Within r2SCAN+rVV10, a vacuum-separated Hf0.5Zr0.5O2 (011) slab containing 8 cation planes and constructed from the non-centrosymmetric orthorhombic structure (space group Pca2_1) ([001] polar axis, Hf and Zr on alternating atomic planes, HCl adsorbed on both surfaces at 3 per 37 Å² each) (remark: not checked against measurements; the bare film is only metastable; it may have no barrier to the lower form; some molecules are loosely bound and turn easily; sensitive to the arrangement of H; only metastable) is found to have a ΔIP vs. bare film (bulk VBM reference, mean of both surfaces) of 1.89 eV.